DFT results

- otherwise H-saturated Si(001)(2×1), reaction SiH3* + H* → SiH2* + H2(g) (elimination from an adsorbed fragment; the group's H leaves with the other site's H) at the two atoms of one dimer (Ge-SiH3 and Ge-H), 2.36 nm² cell: r2SCAN+rVV10 TS distance between the two H atoms that become bonded 0.78 Å, transition-state interatomic distance of the Si–H bond broken in the reaction 2.40 Å, transition-state interatomic distance of the Ge–H bond broken in the reaction 2.43 Å, lower bound on the imaginary vibrational wavenumber of the transition state 263 cm^-1
- α-Al$_2$O$_3$ (space group R$\bar{3}$c), (Ge$_\text{Al}$–H$_\text{i}$) defect complex, charge -1, spin 1/2, about C3 symmetry, nucleus: Ge with 1 H at 1.48 Å and 3 O at 1.95 Å, part of the defect and with the most spin: DD-PBE0 on HSE06 geometries ⁷³Ge quadrupolar coupling constant 126 MHz, Voronoi atomic spin population ρ 0.478 electrons
- anatase TiO$_2$, Ta$_\text{i}$: hybrid DFT (HSE06) (remark: a lower state may be missing; spin-orbit coupling matters here, and is left out; less sure for a partly filled d or f shell; an unsure finite-size correction; a charge may not be stable; the host's gap is unsure; this method missed its lab check) (5+/4+) level relative to the valence band maximum 3.51 eV, (5+/4+) level's depth below the conduction band minimum 0.17 eV
- clean W(110) surface, reaction [S]* + HfCp(NMe2)3 → NMe2* + [S]Hf(C5H5)(NMe2)2* (HfCp(NMe2)3 = (cyclopentadienyl)tris(dimethylamido)hafnium) at a full inhibitor layer of butanethiol (bound by BuSH → C4H9* + S* + ½ H2; 2.7 per nm²), 1.48 nm² cell, gas at 10 Pa: transition-state theory on rev-vdW-DF2//r2SCAN+rVV10 (remark: not checked against measurements; from a constrained structure, not a true saddle; with estimated vibrations) common logarithm of the forward reaction rate coefficient (per second, from the adsorbed state) at 250 °C -11.5
- In-Ga-Zn oxide (amorphous, 5:1:6 metal atomic ratio), In atom (bonded to 6 O at 2.10 to 2.35 Å) (the lower in coupling of 2 such), defect-free, quenched sample 2: LAK on r2SCAN geometries (remark: such values missed their lab check, which had only other elements; a learned potential made the glass) ¹¹⁵In C_Q 189 MHz
- the reaction CCHCHCHO* + O* → CCHCHCO* + OH* on Ru(10-11): harmonic transition-state theory on RPBE//rev-vdW-DF2 lg(k$_f$/s⁻¹) at 200 °C, site-normalised, unit coverages -1.9, lg(k$_f$/s⁻¹) at 300 °C, site-normalised, unit coverages 0.8, lg(k$_f$/s⁻¹) at 400 °C, site-normalised, unit coverages 2.7, log10 of the site-normalized backward rate constant in s⁻¹ at unit coverages, 300 °C 2.5
- hydroxyl-covered wurtzite-type ZnO(0001) bearing 5.6 bridge-bonded OH groups per square nanometer, surface Zn atom (bonded to 4 O, and to O of the adsorbate; 1.1 Å below the adsorbate-free surface's top heavy atom) beside the adsorbed product of the step OH* + CF3COOH → O2CCF3* + H2O, coverage 0.92 per nm²: HSE06 ΔSCF on r2SCAN+rVV10 geometries (remark: its lab check passed, but had no case like this; the slab has an unscreened polarization field; the slab's own field lowers the top's lines by roughly 0.2 eV against the substrate's; its calibration, in a metal, may not carry over; the product may have lower forms) E$_B$(Zn 2p3/2) (adsorbate-free surface E$_{vac}$ = 0, calibrated to one experimental line) 1024.62 eV
- Si (space group Fd$\bar{3}$m), (111) intrinsic stacking fault, with 2×10²⁰ free holes per cm³: HSE06 on r2SCAN geometries (remark: not checked against measurements) fault energy per unit area 49.3 mJ/m²
- α-quartz SiO$_2$, Re$_\text{Si}$, in its lowest form at each charge: DD-r2SCAN (remark: the supercell may bias an open shell's anisotropy; not checked against measurements) rate of change of formation energy with (001) in-plane biaxial tensile strain at charge 0 -15 meV/%, dE_f/dε for uniaxial stress ∥ [100] (ε > 0 in tension, q = 0, min. over orientations) -19 meV/%, strain sensitivity of the defect formation energy under [100] uniaxial tensile stress, signed maximum over orientations (q = 0) 2 meV/%
- an isolated pair of neutral S and Br atoms, lowest electronic state found, spin-unrestricted: scalar-relativistic r2SCAN ⟨S²⟩(R = 1.8 Å) 0.76, ⟨S²⟩(R = 2 Å) 0.76
- an isolated pair of neutral Ti and Bi atoms, lowest electronic state found, head-on collision, by centre-of-mass energy: scalar-relativistic r2SCAN (remark: not checked against measurements; r2SCAN's free Ti atom has a configuration that isn't the lowest in CCSD(T); lacks spin-orbit coupling, which matters here) turning-point distance for a collision energy of 1 eV 2.058 Å, turning-point distance for a collision energy of 3 eV 1.943 Å, turning-point distance for a collision energy of 10 eV 1.728 Å, turning-point distance for a collision energy of 30 eV 1.479 Å, turning-point distance for a collision energy of 100 eV 1.177 Å
- interstitial hydrogen near the interface between amorphous Al$_2$O$_3$ and the underlying amorphous In$_3$GaZn$_2$O$_8$, 0.2 Å into the amorphous Al2O3 from interface 2, bonded to 1 O at charge +1, bonded to 1 Ga at charge -1: hybrid DFT (HSE06) (remark: one site in one model; the H stays a proton, with its electrons on the stack's own atoms; this method missed its lab check) effective correlation energy U_eff at charge state 0 -2.56 eV
- tetragonal (P42/nmc) HfO$_2$:La,F with La at a cation-site fraction of 6.25% and F at an anion-site fraction of 3.12%, stress-free, one quasi-random Hf30La2O62F2 cell: r2SCAN+rVV10 mean atomic charge of La from Bader analysis 2.15 e, mean atomic charge of Hf from Bader analysis 2.74 e, mean atomic charge of O from Bader analysis -1.37 e, mean atomic charge of F from Bader analysis -0.81 e
- Mo (space group Im$\bar{3}$m), cleavage fracture on (100) planes, cut between atomic planes 1.58 Å apart: DFT (r2SCAN) broken-bond density 60.4 per nm², longitudinal stiffness coefficient C$_{nnnn}$ along the plane normal n 487 GPa
- HBr adsorbed on β-Si3N4(0001) with 6.0 F and 6.0 NH per nm², coverage 0.67 per nm², intact: r2SCAN+rVV10 (remark: not checked against measurements) adsorption energy (negative if bound) -0.26 eV
- the fourth transition state in the aqueous cleavage of the Si-N bond of Si(OH)3-NHSiF3 (a cluster model of silicon nitride) by H3PO4, 3 further explicit waters, etchant at 1 mol/L, associative path; at this point: Si-N breaks and 2 H transfers: ωB97M-V/SMD//B3LYP-D4 Wiberg bond index of the Si–N bond to the leaving group 0.18, q$_{IAO}$(central Si) 1.92 e, IAO atomic charge on the departing N atom -1.03 e
- surface reaction RhCl(CO)$_2$(ads) → RhCl(CO)(ads) + CO(ads) on NH-covered Rh(111) (4.0 NH per nm²), 1.01 nm² cell: RPBE//rev-vdW-DF2 (remark: the barrier may be too high, as the path starts above the reactants' lowest state; the layer rearranges into a higher form than its reference, and a lower one may exist; the saddle is mainly another motion than the bond's breaking) forward barrier E$_a$,fwd, referenced to the adsorbed reactant 0.45 eV, transition-state energy referenced to the vapour-phase reactant -1.26 eV, TS energy shift, covered minus clean surface, gas-referenced 0.40 eV
- dissociative electron capture by gaseous SOCl$_2$ to give SCl$_2$ + O⁻: ωB97M-V//ωB97X-D3(BJ) (remark: not checked against measurements) thermochemical threshold at 0 K 2.84 eV
- the aqueous cleavage of the B-O bond of [B(OH)F2-OSiH3]⁻ (a cluster model of borosilicate glass) by HF with H3O⁺, 3 further explicit waters, etchant at 1 mol/L, its parts already together, dissociative path: LC-ωPBE-D3(BJ)/SMD//B3LYP-D4 (remark: this method missed its lab check) Gibbs energy of activation at 25 °C taken as the largest increase from the reactants or any preceding minimum 51.2 kJ/mol, log10(k$_{Eyring}$/s⁻¹) per bond at 25 °C with 1 mol/L pre-associated etchant 3.8
- a parallel bilayer of InSe midway between AbbA BccB and AbbA CaaC stacking, under a vertical pressure of 1 GPa, sites lettered from the bottom, anions in capitals: r2SCAN+rVV10 (remark: not checked against measurements) energy (enthalpy) relative to AbbA BccB stacking 30.34 meV per unit cell, perpendicular distance between facing atomic planes of neighbouring layers 3.076 Å
- wurtzite AlN, Ba$_\text{Al}$, charge -1, no free-carrier scattering, 1e20 defects/cm³, averaged over directions: PBEsol (partly with r2SCAN force constants) + T-matrix and Boltzmann transport (remark: the same calculation in r2SCAN missed its lab check on dopants that give free carriers; the defect's scattering is probably a little low; from a small supercell, whose images affect the defect strongly) phonon thermal conductivity k$_{ph}$ at 300 K for a Casimir length of 20 nm 25.8 W/(m·K), phonon thermal conductivity k$_{ph}$ at 300 K for a Casimir length of 100 nm 49.4 W/(m·K), phonon thermal conductivity k$_{ph}$ at 300 K for a Casimir length of 1000 nm 68.9 W/(m·K)
- SiC (space group P63mc), extrinsic stacking fault on (0001): PBEsol on r2SCAN geometries (remark: not checked against measurements) fault energy per unit area -38.3 mJ/m²
- reaction CH* → C* + H* on Si-terminated C49-TiSi2(021) (axes a < c < b): optB88-vdW//rev-vdW-DF2 (remark: the same calculation in rev-vdW-DF2 missed its lab check) forward barrier E$_a$,fwd, referenced to the adsorbed reactant 1.51 eV
- Ir interstitial in a-Cu$_{50}$Ta$_{50}$, relaxed from the largest voids, mean over sites: PBEsol on r2SCAN geometries (remark: not checked against measurements; a learned potential made the glass) solution energy relative to bulk Ir -0.49 eV
- a-In$_2$O$_3$, O atom (bonded to 4 In; 3.27 Å from the defect) at an O vacancy (charge +2; the missing O was bonded to 3 In; nearest metals In at 2.5 Å, In at 2.7 Å, In at 2.8 Å, In at 2.9 Å and In at 3.6 Å): DFT (r2SCAN) (remark: such values missed their lab check; a learned potential made the glass) C_Q(¹⁷O) -2.14 MHz, electric-field-gradient (EFG) asymmetry η 0.34
- interstitial H in non-crystalline In-Ga oxide of metal ratio In:Ga = 1:2, mean over 7 sites with 2 In + 1 Ga around the hydroxyl's O: hybrid DFT (HSE06) (remark: a learned potential made the glass; not checked against measurements) lowest single-hop barrier for proton transfer to another O, charge +1 0.77 eV
- theta-CuAl$_2$ (space group I4/mcm), Hf$_\text{Al}$: RPBE (remark: not checked against measurements) algebraically smallest eigenvalue of P$_{ij}$, the elastic dipole tensor (positive if the crystal expands) -0.4 eV, P$_2$, elastic dipole tensor eigenvalue with P$_1$ ≤ P$_2$ ≤ P$_3$ (positive for expansion) 3.0 eV, largest principal value of the elastic dipole tensor (positive for lattice expansion) 6.6 eV
- cubic GaP, Si$_\text{i}$, in the lowest form on its migration path: hybrid DFT (HSE06) (remark: a rival form or path lies close; not checked against measurements) relaxation volume in charge state 0 24.0 Å^3
- reaction cyclo[CH2CH2CH2CH2CH2CH2]* → cyclo[CH2CH2CH2CH2CH2CH]* + H* on Mo/N-terminated β-Mo2N(001): optB88-vdW//rev-vdW-DF2 (remark: the same calculation in rev-vdW-DF2 missed its lab check) forward barrier E$_a$,fwd, referenced to the adsorbed reactant 0.80 eV, transition-state energy referenced to the vapour-phase reactant 0.01 eV
- In-Ga-Zn oxide (amorphous, 4:1:1 metal atomic ratio), O atom (bonded to 2 In and 2 Ga; 3.51 Å from the defect) at interstitial H (charge +1; as a hydroxyl; nearest metals In at 2.7 Å, In at 2.7 Å, In at 2.8 Å, In at 3.0 Å and In at 3.1 Å): HSE06 on r2SCAN geometries (remark: such values missed their lab check; a learned potential made the glass; the structure isn't a minimum in HSE06; includes a lasting rearrangement of the glass) C_Q(¹⁷O) -1.90 MHz
- gaseous GaMe3, name: trimethylgallium (TMGa): ωB97M-V//ωB97X-D3(BJ) C 2p character of the vertically ionized orbital 75 %, Ga 4p character of the vertically ionized orbital 10 %, H 1s character of the vertically ionized orbital 7 %, C 2s character of the vertically ionized orbital 4 %, rms radius of the hole orbital for vertical ionization 1.9 Å
- wurtzite GaN with Y on 16.7% of the cation sites, (0001) film at +2% biaxial strain, one quasi-random Ga40Y8N48 cell, uniform polarization reversal through the layered hexagonal structure: r2SCAN+rVV10 (remark: this method missed its lab check; real films switch at far lower fields) intrinsic switching field from the maximum slope of the energy path, forward 30.9 MV/cm, backward-switching intrinsic E$_c$, from the steepest gradient of the energy–polarization path 31.0 MV/cm